compound; symmetry; system; method; remark; result
Al5Ga3N4P4; No. 6; mercury at the gallium position (next to 3 N and 1 P), 1 out of 6; r2SCAN+SOC; -; calculated ε(lowest unoccupied) − ε(highest occupied) 0.000 eV
ZnMgC2N4; No. 10; -; vdW-DF2; doubtful; hole conductivity effective mass (directional harmonic mean) 0.892 m₀